1. NaSnH (space group P21/m): PET-OMat-S (machine-learned potential) incompressibility 18 GPa
2. HfZrPdS6 (space group P1), +2% biaxial strain in the (010) plane: HSEsol calculated band-gap energy 1.35 eV
3. copper magnesium iodide Cu₂MgI₄ (space group Cmmm): PET-OMAD-S+D3(BJ) (machine-learned potential) Voigt–Reuss–Hill shear modulus 21.43 GPa, polycrystalline Young's modulus (Hill) 55.75 GPa, Poisson's ratio from the Hill-averaged bulk and shear moduli 0.301, polycrystalline longitudinal elastic wave velocity vl 3.447 km/s, transverse acoustic velocity vT in polycrystalline form 1.840 km/s, Debye temperature derived from elastic moduli 210.1 K
4. rutile-type WO₂, +1% (100) biaxial strain, out-of-plane dimension fixed: r²SCAN (remark: doubtful) strain energy 4.210 meV per atom
5. silver copper selenide AgCuSe₆ (space group C2/m): rev-vdW-DF2 enthalpy of formation 0.04 eV atom⁻¹
6. Mn₂FeCoNi₂ intermetallic (space group P3m1), constrained to the Mn₂FePtNi₂ lattice: r²SCAN D(E) averaged from about 0.2 eV below to about 0.2 eV above EF 0.830 states/eV per atom, spin polarisation of the electronic states near the Fermi level -63.10 %, highest spin moment of any atom 3.803 μ_B
7. GeCl3F3Si (space group C2/m): DD-r2SCANH calculated direct gap Eg,dir 8.889 eV
8. ordered HgS₀.₂₅Se₀.₇₅ (space group P3m1): PBEsol incompressibility 53 GPa
9. Ca2Ti2S3O3 (space group Fmm2): GAM calculated direct gap Eg,dir 0.583 eV
10. Lu₈O₈H₇F (space group R3m), P = 5 GPa: r2SCAN+SOC hole effective mass (harmonic mean over directions) 1.264 m_0
11. barium gadolinium selenide BaGd₂Se₃ (space group P3̄m1): LDA+U (remark: not the ground state) cell volume per atom 26.1 Å^3/atom
12. Sn₃S₄Te₂ (space group P3̄m1): rev-vdW-DF2 cell volume per atom 25.8 Å^3/atom
13. ZrNiGe (space group Pnma), +2% uniaxial strain along [100]: PBEsol+DMFT long-time d-shell moment in the paramagnet (maximum over sites) 0.049 μ_B, largest instantaneous d-shell moment m_inst 1.014 μ_B, quasiparticle mass enhancement 1.168
14. CuTiNS (space group R3̄m), P = 8 GPa: PET-OMat-S (machine-learned potential) cell volume per atom 12.3 Å^3/atom
15. Co₄Pd₅PtNi₂ intermetallic (space group P1), P1 site ordering, fraction of unlike pairs = 25%: HISS (remark: doubtful: it includes the strain energy of another functional's geometry) energy difference ΔE with respect to the P1 arrangement having 40% dissimilar-atom pairs -9.296 meV per atom
16. MoRu4Co3 (space group Cmm2): PET-OMat-S (machine-learned potential) cell volume per atom 12.8 Å^3/atom
17. CrOsCo₄Al₂ intermetallic (space group R3̄m): LDA net spin moment 0.91 μ_B/atom
18. NbIr₃ intermetallic (space group P6₃/mmc): PBEsol D(E) averaged from about 0.2 eV below to about 0.2 eV above EF 0.372 states/eV per atom, Voigt–Reuss–Hill shear modulus 206.6 GPa, polycrystalline Young's modulus (Hill) 516.9 GPa, single-crystal elastic constant C11 636.4 GPa, single-crystal elastic constant C12 205.8 GPa, single-crystal elastic constant C13 183.2 GPa
19. AlB2-type NbB₂, (101̄0) biaxial strain, ε = +2.4%: PBEsol D(E) averaged from about 0.2 eV below to about 0.2 eV above EF 0.364 states/eV per atom, mean magnitude of the group velocity on the Fermi surface 7.807 10⁵ m/s, strain energy 20.12 meV per atom, mean in-plane normal stress in the tension-positive convention 14.29 GPa
20. Sc2O3 (space group C2/m): AM05 calculated direct gap Eg,dir 3.942 eV; vs observed: Sc2O3 (Ia-3): band gap 6.0 eV (approximate)
21. BaCaCdAs2 (space group Cmc21): HSE06 cell volume per atom 28.5 Å^3/atom
22. Co₄PtFe intermetallic (space group Pmm2): PBEsol net spin moment 1.61 μ_B/atom
23. ordered Cs₁.₅Rb₀.₅Se (space group I4̄2d): PBEsol cell volume per atom 46.3 Å^3/atom
24. hafnium titanium nickel silicide HfTiNi₂Si₂ (space group R3m), (0001) biaxial strain, ε = -1%: HSE06 cell volume per atom 14.7 Å^3/atom
25. C₁₄H₁₆N₂Se₆ (space group P1̄), P = 4 GPa: MVS me* 1.39 m_0
26. BaLiBi intermetallic (space group P6₃/mmc): HSE06 (remark: doubtful) me* 0.34 m_0
27. zirconium niobium selenide Zr₃NbSe₈ (space group P6̄m2): GFN1-xTB (tight binding) (remark: doubtful: it relaxed to a cell whose proportions differ from the given one's by over 8%) D(E) averaged from about 0.4 eV below to about 0.4 eV above EF 0.996 states/eV per atom
28. Zr2PtS6 (space group P-31m), +2% biaxial strain in the (0001) plane: HSE06+D3 calculated band-gap energy 2.07 eV
29. CrMo3C2N2 (space group P3m1): HISS+SOC D(E) averaged from about 0.2 eV below to about 0.2 eV above EF 0.274 states/eV per atom
30. Cr₃Rh₄ intermetallic (space group I4/mmm): r²SCAN enthalpy of formation 0.11 eV atom⁻¹
31. cesium rubidium mercury antimonide Cs₂Rb₂HgSb₂ (space group R3̄m), (0001) biaxial strain, ε = +1%: PBEsol+D3 calculated direct gap Eg,dir 0.886 eV
32. chromium silver telluride CrAg₃Te₄ (space group P4̄3m): PBEsol net spin moment 0.14 μ_B/atom